Calculated properties

| Formula | Symmetry | Case | Functional | Remark | Result |
|---|---|---|---|---|---|
| low-density amorphous InGaZnO₄ (5.53 g/cm³) | - | Ga atom (bonded to 5 O; to 4 O without the defect; 2.77 Å from the defect) at an O vacancy (charge +2; the missing O was bonded to 2 Ga and 3 Zn; nearest metals Zn at 2.1 Å, Ga at 2.2 Å, Zn at 2.4 Å, Zn at 2.4 Å and Ga at 2.8 Å) | r2SCAN | not checked against measurements; a learned potential made the glass; includes a lasting rearrangement of the glass; without the cell's charged background, about 0.2 eV higher per unit of positive charge; with the core hole its sign may differ | Ga 1s BE shift (initial state only) vs. mean Ga BE of the defect-free film 0.44 eV; initial-state Ga 1s core-level shift (CLS) from the same atom's binding energy in the pristine structure -0.03 eV |
| H-covered Si(110) with one adatom bound to each topmost Si | - | etch step (*Si)(*SiH)2Si(OH) + H2O(g) + NH3(g) → (*Si)(*SiH)Si(OH)2 + *SiH2 + NH3(g) (H2O breaking the Si-Si chain bond, with NH3 as the proton's relay), 1.25 nm² surface cell | r2SCAN+rVV10 | its k-points omit Γ, so the gap may be too wide | slab HOMO energy vs. vacuum before the reaction step -5.38 eV; slab conduction band minimum (CBM) including surface states, relative to vacuum, before reaction -3.31 eV; highest occupied energy level of the slab relative to vacuum after the reaction step and removal of any gaseous product -5.09 eV |
| aqueous cleavage of the Si-H bond of Si(SiH3)3-H (a cluster model of silicon) by OH⁻ with N(CH3)4⁺ | - | 3 more waters included explicitly, 1 mol dm⁻³ etchant with its components already associated, proceeds associatively | LC-ωPBE-D3(BJ)/SMD//B3LYP-D4 | this method missed its lab check; the change with temperature is unreliable | log10(k_Eyring/s⁻¹) per bond at 80 °C with 1 mol/L pre-associated etchant -0.5 |
| In-Ga-Zn oxide (amorphous, 5:1:3 metal atomic ratio) | - | O atom (neighbours Ga at 1.97 Å (which has 6 O), In at 2.10 Å (6 O), In at 2.11 Å (6 O), In at 2.40 Å (5 O)), quenched, defect-free, sample ID 4, 1 eV broadening applied, energy calibrant: measured ZnO peak | r2SCAN with half a core hole | not checked against measurements; a learned potential made the glass | O K-edge σ_abs at peak 1 of 2 1.08 Mb; O K-edge XAS peak cross-section (peak 2 of 2) 0.98 Mb |
| amorphous In-Zn oxide (In:Zn = 2:1) | - | O atom (bonded to 3 In; to 4 In without the defect; 3.70 Å from the defect) at an O vacancy (charge +2; the missing O was bonded to 4 In; nearest metals In at 2.0 Å, In at 2.1 Å, In at 2.3 Å, In at 2.6 Å and In at 3.4 Å) | r2SCAN | not checked against measurements; a learned potential made the glass; without the cell's charged background, about 0.2 eV higher per unit of positive charge; with the core hole its sign may differ | O 1s BE shift (initial state only) vs. mean O BE of the defect-free film 0.20 eV; initial-state O 1s core-level shift (CLS) from the same atom's binding energy in the pristine structure -0.46 eV |
| HfO₂(1̄11) (monoclinic, hydroxylated, terminal OH 2.3/nm², bridging OH 2.3/nm²) | - | band of the bend of OH bonded to two Hf and Mo (the higher in wavenumber of 2 such; one mode per cell) at the reacting site after the step Mo(CO)6 → Mo(CO)5* + CO, cell area 1.3 nm² | PBEsol | not checked against measurements; the product may have lower forms | integrated IR absorption intensity per cell, polarised along the surface normal 9.7 km/mol |
| α-cristobalite SiO₂(101) slab with single (Q3) silanols at a coverage of 4.9 nm⁻² | - | Si atom (in C3H9OSi; bonded to O and 2 C, and to O of the surface) of the adsorbed product of the step O-SiMe3* + H2O2 → O-SiMe2(OMe)* + H2O (earlier: SiMe3(NMe2) binds at O-H and loses NMe2 as HNMe2), surface concentration Γ = 0.61 nm⁻² | r2SCAN ΔSCF on r2SCAN+rVV10 geometries | not checked against measurements; the product may have lower forms | Si 2p3/2 core-level shift relative to Si bonded to N and 3 C in gas-phase SiMe3(NMe2) 1.48 eV; initial-state part of the Si 2p3/2 shift (relative to Si bonded to N and 3 C in gaseous SiMe3(NMe2)) 1.76 eV; final-state (screening) part of the Si 2p3/2 shift (relative to Si bonded to N and 3 C in gaseous SiMe3(NMe2)) -0.28 eV |
| rutile TiO2 | P42/mnm | Al on Ti's site next to a vacancy of O, charge 0, spin 1/2, about C1 symmetry, nucleus: Ti with 6 O at 1.99 to 2.08 Å, with the most spin | r2SCAN on HSE06 geometries | not checked against measurements | ⁴⁷Ti quadrupolar coupling constant 20.6 MHz |
| gas-phase conversion of RuCl₂(CO)₃ to Ru(SiH₃)Cl(CO)₃ via silylation by SiH₄ with release of HCl | - | - | transition-state theory with Eckart tunneling on r2SCAN-D4//ωB97X-D3(BJ) | not checked against measurements | decadic logarithm of the reaction rate constant in cm³ per molecule per second at 100 °C in the high-pressure limit -14.2; decadic logarithm of the reaction rate constant in cm³ per molecule per second at 200 °C in the high-pressure limit -14.0; decadic logarithm of the reaction rate constant in cm³ per molecule per second at 300 °C in the high-pressure limit -13.8; decadic logarithm of the reaction rate constant in cm³ per molecule per second at 400 °C in the high-pressure limit -13.7 |
| antipolar orthorhombic Pbca ZrO₂ with cation fractions of 6.25% yttrium and 6.25% niobium | - | ε_xx = ε_yy = 0% referred to the polar phase's (001) plane, this phase's own lowest-energy orientation, one SQS realization, Zr₂₈Y₂Nb₂O₆₄ | LDA | not checked against measurements | energy relative to the polar o-phase (Pca2_1) film -12.1 meV per formula unit |
| H atom adsorbed on Rh(111) at a B precoverage of 23.8 nm⁻² | - | surface cell area 1.01 nm² | optB88-vdW//rev-vdW-DF2 | the same calculation in rev-vdW-DF2 missed its lab check on clean surfaces; the surface itself rearranges; the layer rearranges into a lower form than its reference; the layer has a lower arrangement that the search missed | ΔE_form, H₂(g) reference -0.73 eV; change in adsorption energy relative to the clean surface (positive = weaker binding) -0.27 eV |
| theta-aluminum(III) oxide | - | V_Al center, charge 0, spin 3/2, on the Al site with 4 O at a mean 1.77 Å, about C2 symmetry, nucleus: Al with 6 O at 1.85 to 2.02 Å, 1.9 Å from the atom with the most spin, mean of 4 alike | PBEsol on HSE06 geometries | the ground state is unsure | ²⁷Al quadrupolar coupling constant 3.33 MHz; local spin population from Voronoi analysis -0.005 electrons |
| gas-phase ion-pair formation e⁻ + Zr(NH2)2(NMe2) → Zr(NH2)2⁺ + NMe2⁻ + e⁻ | - | - | PBE0-D3(BJ)//ωB97X-D3(BJ) | not checked against measurements | thermodynamic threshold energy at 0 K 9.47 eV |
| BF_ads → B_ads + F_ads on the (110) surface of tungsten | - | - | rev-vdW-DF2 | this method missed its lab check | intrinsic activation energy of the surface step, from the adsorbed reactant 1.37 eV |
| unsupported 6-cation-layer Hf₀.₅Zr₀.₅O₂ (001) slab cleaved from the centrosymmetric orthorhombic Pbcn phase | - | indices defined for lattice constants 5.0, 5.7, 5.2 Å, hafnium and zirconium occupying alternate planes, double-sided adsorption with 2 H₂O per side in a 28 Å² cell | HSE06 on r2SCAN+rVV10 geometries | this method missed its lab check; sensitive to the arrangement of H; the k-mesh can miss a band edge | bulk-referenced ionization potential (average of the two surfaces) 7.81 eV |
| the gas-phase reaction [BH2Me]2 → 2 BH2Me | - | - | PBE0-D3(BJ) | not checked against measurements | heat of dissociation at 298 K 154.1 kJ mol⁻¹; reaction entropy at a temperature of 298 K and a pressure of 1 bar 185 J/(mol K) |